Simulation summary

Ag2S (P4/nmm)
functional: r2SCAN meta-GGA
computed direct gap Eg^dir: 1.77 eV
experiment: Ag2S (low-temperature monoclinic, P21/c): band gap = 1.0 eV (298 K)

C7H6CuN5 (P2_1)
functional: HSE06 hybrid DFT
computed direct gap Eg^dir: 3.21 eV
computed Eg^SOC: 3.17 eV

Ca2B2O5 (P-1)
functional: HSE06 hybrid DFT
computed direct gap Eg^dir: 6.80 eV
computed Eg^SOC: 6.52 eV

K2SnCl4·H2O (Pnma)
functional: HSE06 hybrid DFT
computed direct gap Eg^dir: 4.73 eV
computed Eg^SOC: 4.64 eV
computed minimum direct band gap with spin-orbit coupling: 4.67 eV

Rb2Pa2NpSe6 (C2/m)
functional: HSE06 hybrid DFT
computed direct gap Eg^dir: 0.37 eV

RbHgIrF6 (P312)
functional: HSE06 hybrid DFT
computed direct gap Eg^dir: 2.29 eV
computed Eg^SOC: 1.75 eV
computed minimum direct band gap with spin-orbit coupling: 1.89 eV

C18H18BNO (P-1)
functional: HSE06 hybrid DFT
computed direct gap Eg^dir: 3.58 eV
computed Eg^SOC: 3.58 eV

Cs6CdBr8 (Fm-3m)
functional: r2SCAN+rVV10
computed direct gap Eg^dir: 3.91 eV

Rb2NdPuTe4 (P2/m)
functional: HSE06 hybrid DFT
remark: 4f levels left out
computed direct gap Eg^dir: 1.91 eV

C12H9ClN2O4 (P-1)
functional: HSE06 hybrid DFT
computed direct gap Eg^dir: 3.52 eV
computed Eg^SOC: 3.45 eV

TlMoCl5 (P-1)
functional: HSE06 hybrid DFT
computed direct gap Eg^dir: 1.52 eV

Fe2Am2O3Se2 (I4/mmm)
functional: HSE06 hybrid DFT
computed direct gap Eg^dir: 1.65 eV